* bare TiN(100) surface, reaction Mo(CO)6 → Mo(CO)5* + CO* at a full inhibitor layer of methanesulfonic acid (bound by MeSO3H → CH3SO3* + ½ H2; 5.6 per nm²), less one molecule per cell,, A = 1.78 nm², P = 10 Pa: transition-state theory on optB88-vdW//r2SCAN+rVV10 (remark: not checked against measurements; a surface atom is drawn up, over an unknown barrier; from a constrained structure, not a true saddle; its electronic state is in doubt; the final products' energy is unknown; with estimated vibrations) log10 of the net rate per site in s⁻¹, ignoring competing reactions (150 °C) -41.9, log10 of the net rate per site in s⁻¹, ignoring competing reactions (250 °C) -34.3, log10 of the net rate per site in s⁻¹, ignoring competing reactions (350 °C) -29.1
* a-SiO₂ slab with 4.1 surface OH per nm², reaction [C2H3O2]* + Ru(cymene)(chd) → [C2H3O2]Ru(cymene)* + chd (Ru(cymene)(chd) = (1,3-cyclohexadiene)(p-cymene)ruthenium) at a full inhibitor layer of acetic acid (bound by AcOH + OH* → C2H3O2* + H2O; 3.4 per nm²), A = 1.45 nm², P = 10 Pa: transition-state theory on rev-vdW-DF2//r2SCAN+rVV10 (remark: not checked against measurements; from a constrained structure, not a true saddle; one patch of a glass that a learned potential made; the products lie above the transition state; the slab has a lower form; with estimated vibrations) log10 of the net rate per site in s⁻¹, ignoring competing reactions (150 °C) -29.9, log10 of the net rate per site in s⁻¹, ignoring competing reactions (250 °C) -24.4, log10 of the net rate per site in s⁻¹, ignoring competing reactions (350 °C) -20.8
* Si(110), with one H on each top Si atom, reaction Si-H* + Hf(NEtMe)4 → Si-NEtMe* + HfH(NEtMe)3 (Hf(NEtMe)4 = tetrakis(ethylmethylamido)hafnium), 1.25 nm² cell, gas at 10 Pa: transition-state theory on optB88-vdW//r2SCAN+rVV10 (remark: r2SCAN+rVV10 missed its lab check on sticking probabilities; crowded by its periodic images; from a constrained structure, not a true saddle; with estimated vibrations) log10 of the net rate per site in s⁻¹, ignoring competing reactions (150 °C) -9.3, log10 of the net rate per site in s⁻¹, ignoring competing reactions (250 °C) -8.1, log10 of the net rate per site in s⁻¹, ignoring competing reactions (350 °C) -7.2, log10 of the net rate per site in s⁻¹, ignoring competing reactions (450 °C) -6.6
* a-HfO₂ slab with 6.7 surface OH per nm², reaction Hf(NEtMe)4 → HfC12H32N4(H)* (in which the surface's O-H bond parts, with what it took from the surface in brackets; Hf(NEtMe)4 = tetrakis(ethylmethylamido)hafnium) at a full inhibitor layer of butanethiol (bound by BuSH + OH* → C4H9S* + H2O; 3.3 per nm²), A = 1.19 nm², P = 10 Pa: transition-state theory on r2SCAN+rVV10 (remark: not checked against measurements; from a constrained structure, not a true saddle; one patch of a glass that a learned potential made; the product can fall back, so it assumes a further step that takes 1 s; the top may be a constrained point on the way into the layer; with estimated vibrations) log10 of the net rate per site in s⁻¹, ignoring competing reactions (250 °C) -5.3, log10 of the net rate per site in s⁻¹, ignoring competing reactions (350 °C) -7.4
* bare Cu(111), reaction Hf(OiPr)4 → C12H27HfO4* + H* (by C-H scission; Hf(OiPr)4 = tetraisopropoxohafnium) at a full inhibitor layer of acetic acid (bound by AcOH → C2H3O2* + ½ H2; 6.7 per nm²), 1.48 nm² cell, gas at 10 Pa: transition-state theory on optB88-vdW//r2SCAN+rVV10 (remark: not checked against measurements; a product has no bond to the surface, and might desorb; assumes that the H is carried off; the inhibitors move aside, over an unknown barrier; with estimated vibrations) log10 of the net rate per site in s⁻¹, ignoring competing reactions (150 °C) -24.5, log10 of the net rate per site in s⁻¹, ignoring competing reactions (250 °C) -20.5, log10 of the net rate per site in s⁻¹, ignoring competing reactions (350 °C) -17.8
* 0.25 ML O(hcp)/Ru(0001) in the (2×2) phase, reaction MoO2Cl2 → MoO2Cl* + Cl* at a full inhibitor layer of (dimethylamino)trimethylsilane (bound by SiMe3(NMe2) → SiC3H9* + C2H6N*; 1.1 per nm²), A = 1.76 nm², P = 10 Pa: transition-state theory on rev-vdW-DF2//r2SCAN+rVV10 (remark: not checked against measurements; an upper limit; its electronic state is in doubt; with estimated vibrations) log10 of the net rate per site in s⁻¹, ignoring competing reactions (250 °C) 4.2, log10 of the net rate per site in s⁻¹, ignoring competing reactions (400 °C) 3.7, log10 of the net rate per site in s⁻¹, ignoring competing reactions (550 °C) 0.8
* bare W(110), reaction [C6H5N]H* + Al(iBu)3 → [C6H5N]Al(iBu)2* + isobutane (Al(iBu)3 = triisobutylaluminium) at a full inhibitor layer of aniline (bound by aniline → C6H6N* + ½ H2; 2.7 per nm²), 1.48 nm² cell, gas at 10 Pa: transition-state theory on rev-vdW-DF2//r2SCAN+rVV10 (remark: not checked against measurements; with estimated vibrations) log10 of the net rate per site in s⁻¹, ignoring competing reactions (150 °C) -1.2, log10 of the net rate per site in s⁻¹, ignoring competing reactions (250 °C) -1.7, log10 of the net rate per site in s⁻¹, ignoring competing reactions (350 °C) -2.0